Simulation summary

At the BKS (force field) level, beta-quartz silicon(IV) oxide (ε_[1-100] = +0.75%, uniaxial) shows an E_strained − E_unstrained of 0.326 meV atom⁻¹ and a uniaxial stress (tension positive) of 1.018 GPa.
According to PET-MAD-S 1.6 (machine-learned potential), Nb3Mo5N8 (Cm) (+1.6% uniaxial strain along [100]) has an E_strained − E_unstrained of 2.717 meV atom⁻¹ and a uniaxial stress (tension positive) of 5.167 GPa.
At the GGA-PBEsol level, ordered W0.5Mo0.5Si2 (No. 12) (ε_[100] = -2%, uniaxial) shows an E_strained − E_unstrained of 8.765 meV atom⁻¹ and a uniaxial stress (tension positive) of -10.53 GPa.
According to GGA-PBEsol, Mg5O6Zn (No. 65) ((001) biaxial strain, ε = -0.5%) has an E_strained − E_unstrained of 0.558 meV atom⁻¹ and an average in-plane stress (σxx + σyy)/2 (tensile > 0) of -1.660 GPa.
According to CHGNet 0.3.0+D3(BJ) (machine-learned potential), Ag2In4LiNaS8 (No. 5) (+4.5% equibiaxial strain in (001), other strain components zero) has an E_strained − E_unstrained of 22.34 meV atom⁻¹ and an average in-plane stress (σxx + σyy)/2 (tensile > 0) of 2.922 GPa.
At the PET-OMat-S+D3(BJ) (machine-learned potential) level, AlAs6Ga7P2 (No. 146) ((0001) biaxial strain, ε = -1.2%) shows an E_strained − E_unstrained of 2.680 meV atom⁻¹ and an average in-plane stress (σxx + σyy)/2 (tensile > 0) of -1.775 GPa.
According to SevenNet-0 (machine-learned potential), Sn2GeSi (Pmm2) (-2.25% uniaxial strain along [100], other dimensions held) (remark: doubtful: it relaxed to a cell whose proportions differ from the given one's by over 8%) has an E_strained − E_unstrained of 2.269 meV atom⁻¹ and a uniaxial stress (tension positive) of -1.186 GPa.
According to PET-MAD-S 1.6 (machine-learned potential), ordered W0.75Mo0.25O3 (No. 25) ((001) biaxial strain, ε = -0.8%) has an E_strained − E_unstrained of 2.067 meV atom⁻¹ and an average in-plane stress (σxx + σyy)/2 (tensile > 0) of -2.956 GPa.
According to SevenNet-l3i5 (machine-learned potential), CuF4Na2 (No. 14) (ε_[010] = +2%, uniaxial) has an E_strained − E_unstrained of 0.661 meV atom⁻¹ and a uniaxial stress (tension positive) of 0.839 GPa.
At the r²SCAN level, TaP (I41md) (-4.5% uniaxial strain along [100], other dimensions held) shows an E_strained − E_unstrained of 40.73 meV atom⁻¹ and a uniaxial stress (tension positive) of -19.04 GPa.
At the vdW-DF level, Cu2GaInSe4 (No. 82) (ε_[001] = +3%, uniaxial) shows an E_strained − E_unstrained of 2.471 meV atom⁻¹ and a uniaxial stress (tension positive) of 1.011 GPa.
At the GGA-PBE level, CSi6Sn (No. 111) (ε_[001] = +2.25%, uniaxial) shows an E_strained − E_unstrained of 3.195 meV atom⁻¹ and a uniaxial stress (tension positive) of 2.437 GPa.